First-principles data

When TaCr2BC (Pmc2_1) is calculated with GGA-PBEsol, the mass density is 10.21 g/cm3, the mean nearest-neighbor separation is 1.964 Å, the unit-cell parameter a is 2.966 Å, the cell parameter along the b axis is 5.942 Å, the c-axis length is 5.678 Å and the average Cr-site bond length (6 nearest neighbors) is 2.224 Å. When Pd2CdIn5 (Amm2) (at 3 GPa) is calculated with r2SCAN meta-GGA, the mass density is 9.071 g/cm3, the mean nearest-neighbor separation is 2.781 Å, the longest Cd bond length in the first coordination shell is 2.848 Å and the (V − V_0)/V_0 is -4.070 %. When La4AgAuGe4 (Cm) is calculated with GGA-PBEsol, the mass density is 7.906 g/cm3, the mean nearest-neighbor separation is 2.814 Å, the unit-cell parameter a is 11.09 Å, the cell parameter along the b axis is 4.497 Å, the c-axis length is 11.13 Å and the cell angle beta (conventional cell) is 119.4 deg. When Ba4CuNiF12 (C2/m) is calculated with r2SCAN meta-GGA, the mass density is 5.597 g/cm3, the mean nearest-neighbor separation is 2.238 Å, the unit-cell parameter a is 5.764 Å, the cell parameter along the b axis is 16.07 Å, the c-axis length is 5.763 Å and the cell angle beta (conventional cell) is 90.00 deg. We ran GGA-PBEsol on BaMn2Si2 (I4/mmm) and found that its mass density is 5.208 g/cm3, its mean nearest-neighbor separation is 2.568 Å, its unit-cell parameter a is 4.170 Å, its c-axis length is 11.12 Å and its average Si-site bond length (5 nearest neighbors) is 2.558 Å. When PbGe11 (C222) is calculated with r2SCAN meta-GGA, the mass density is 5.763 g/cm3, the mean nearest-neighbor separation is 2.484 Å, the unit-cell parameter a is 5.782 Å, the cell parameter along the b axis is 17.34 Å, the c-axis length is 5.782 Å and the average Pb-site bond length (4 nearest neighbors) is 2.653 Å. When TaCrIrNi (Pmmm) is calculated with GGA-PBEsol, the mass density is 15.19 g/cm3, the mean nearest-neighbor separation is 2.634 Å, the unit-cell parameter a is 3.679 Å, the cell parameter along the b axis is 3.771 Å, the c-axis length is 3.812 Å and the average Cr-site bond length (12 nearest neighbors) is 2.655 Å. We ran r2SCAN meta-GGA on WCu2Al (P4/mmm) and found that its mass density is 10.72 g/cm3, its mean nearest-neighbor separation is 2.549 Å, its unit-cell parameter a is 2.776 Å, its c-axis length is 6.793 Å and its average W-site bond length (12 nearest neighbors) is 2.723 Å. When Ag7In (Pmmm) is calculated with r2SCAN meta-GGA, the mass density is 10.07 g/cm3, the mean nearest-neighbor separation is 2.896 Å, the unit-cell parameter a is 3.024 Å, the cell parameter along the b axis is 5.874 Å, the c-axis length is 8.075 Å and the average In-site bond length (12 nearest neighbors) is 2.966 Å. We ran GGA-PBEsol on Ag4Mg5Ga (P4/mmm) and found that its mass density is 5.768 g/cm3, its mean nearest-neighbor separation is 2.848 Å and its average Ga-site bond length (14 nearest neighbors) is 3.109 Å. We ran r2SCAN meta-GGA on BeSc2SiN4 (I-42m) and found that its mass density is 3.334 g/cm3, its mean nearest-neighbor separation is 1.868 Å, its unit-cell parameter a is 4.476 Å, its c-axis length is 9.102 Å and its average Sc-site bond length (4 nearest neighbors) is 2.067 Å. When FeIr2Co (Pmmn) is calculated with GGA-PBEsol, the mass density is 16.94 g/cm3, the mean nearest-neighbor separation is 2.533 Å, the unit-cell parameter a is 4.158 Å, the cell parameter along the b axis is 5.311 Å, the c-axis length is 4.431 Å and the average Fe-site bond length (12 nearest neighbors) is 2.582 Å. When Ta2VS6 (P-31m) is calculated with rev-vdW-DF2, the mass density is 5.982 g/cm3, the mean nearest-neighbor separation is 2.417 Å, the unit-cell parameter a is 5.768 Å, the c-axis length is 5.831 Å and the average V-site bond length (6 nearest neighbors) is 2.406 Å. We ran r2SCAN meta-GGA on LiAg2PSe4 (I-4) and found that its mass density is 4.897 g/cm3, its mean nearest-neighbor separation is 2.372 Å, its unit-cell parameter a is 5.913 Å, its c-axis length is 11.05 Å and its average P-site bond length (4 nearest neighbors) is 2.226 Å. We ran r2SCAN meta-GGA on TaAu2Pd (Pmmn) and found that its mass density is 17.04 g/cm3, its mean nearest-neighbor separation is 2.763 Å, its unit-cell parameter a is 4.676 Å, its cell parameter along the b axis is 5.844 Å, its c-axis length is 4.859 Å and its average Au-site bond length (12 nearest neighbors) is 2.870 Å. We ran r2SCAN+D3(BJ) on NiNO2F6 (Cmmm) and found that its mass density is 3.225 g/cm3, its mean nearest-neighbor separation is 1.572 Å, its unit-cell parameter a is 6.279 Å, its cell parameter along the b axis is 6.598 Å, its c-axis length is 5.436 Å and its average Ni-site bond length (6 nearest neighbors) is 1.763 Å.